Computed values

We ran r²SCAN on interstitial B in Hf (P63/mmc) (most stable site, B next to 6 Hf) and found that its shortest B-Hf distance is 2.30 Å and its distance of B from the nearest ideal Hf site is 2.23 Å.